Within ωB97M-V/C-PCM//B3LYP-D4, Ge–Si bond cleavage in Ge(SiH3)(OH)2-SiH3 (a cluster model of SiGe) by F⁻ in aqueous solution (4 added explicit waters, c(etchant) = 1 mol/L, along the associative path) (remark: this method missed its lab check; the change with temperature is unreliable; ωB97M-V's barriers for Ge and SiGe are far above those from measured etch rates) is found to have a lg(k/s⁻¹) per bond from Eyring theory at 80 °C and c(etchant) = 1 mol/L of -6.6. the reaction of OH⁻(aq) with the low-k SiOCH model cluster Si(CH3)2(OH)-OSiH3 that cleaves the Si–O bond (3 added explicit waters, c(etchant) = 1 mol/L, along the associative path) was studied in DLPNO-CCSD(T)/CBS//B3LYP-D4 plus ωB97M-V/SMD solvation (remark: this method missed its lab check; the change with temperature is unreliable), where its lg(k/s⁻¹) per bond from Eyring theory at 80 °C and c(etchant) = 1 mol/L equals 2.0. the aqueous cleavage of the B-O bond of B(OH)2-OSi(OH)3 (a cluster model of borosilicate glass) by water (helped by F⁻) (3 added explicit waters, c(etchant) = 1 mol/L, along the associative path) was studied in PBE0-D3(BJ)/SMD//B3LYP-D4 (remark: this method missed its lab check; the change with temperature is unreliable), where its lg(k/s⁻¹) per bond from Eyring theory at 80 °C and c(etchant) = 1 mol/L equals 4.9. Si nitride Si-N bond cleavage by HF2⁻ (Si(NH2)F2-NHSiH3 cluster, aqueous phase) (3 added explicit waters, c(etchant) = 1 mol/L, along the associative path) was studied in PBE0-D3(BJ)/SMD//B3LYP-D4 (remark: this method missed its lab check; the change with temperature is unreliable; ωB97M-V's Si-N barriers are far below those from measured etch rates), where its lg(k/s⁻¹) per bond from Eyring theory at 80 °C and c(etchant) = 1 mol/L equals 5.9.